Hf1 Ni4 Pt1 [F-43m], +3.38% shear, axes [001] and [110]; r2SCAN; N(E) within ~0.2 eV of EF: 0.903 states/eV per atom; strain energy: 4.855 meV atom⁻¹; σ_shear: 3.752 GPa
Co1 Pt1 Ti6 [I4/mmm], +2% biaxial strain parallel to (001); r2SCAN (remark: doubtful: the average over energy may be far from the value at the Fermi level itself, and can even change the other way); N(E) within ~0.2 eV of EF: 1.218 states/eV per atom
NiAs-type AlAs [P63/mmc], +2% biaxial strain in the (0001) plane; LDA; N(E) within ~0.2 eV of EF: 0.179 states/eV per atom; mean magnitude of the group velocity on the Fermi surface: 7.334 10⁵ m/s; strain energy: 5.776 meV atom⁻¹; average in-plane stress (σxx + σyy)/2 (tensile > 0): 2.953 GPa
Ag1 Co4 [I4/m]; PBEsol; N(E) within ~0.2 eV of EF: 0.965 states/eV per atom; electron spin polarization in an energy window around EF: -68.03 %; largest on-site spin moment: 1.643 Bohr magnetons; magnetocrystalline anisotropy K per atom (K > 0 for an easy axis): 0.038 meV atom⁻¹; K_MCA (> 0 for an easy axis): 0.528 MJ/m³; local orbital moment on the most magnetic species: 0.081 Bohr magnetons